Computed values

Crystal & Space group & Functional & Bulk modulus [GPa] \\
\hline
CaZnO$_{2}$ & P4/mmm & GGA-PBEsol & 138 \\
AlGa3P3As & Pm & GGA-PBEsol & 81 \\
TaAuCuZn & F$\bar{4}$3m & PET-OMat-S (machine-learned potential) & 151 \\
SrLaAg$_{2}$P$_{2}$ & P$\bar{3}$m1 & GGA-PBEsol & 76 \\
Sc3SbGa4O12 & P2 & GGA-PBEsol & 116 \\
YLuGa$_{2}$Te$_{6}$ & Cm & rVV10 & 27 \\
TiCuAl2 & P4/mmm & HSE & 122 \\
Ta$_{2}$V$_{4}$N$_{3}$ & C2/m & PET-OMat-S (machine-learned potential) & 256 \\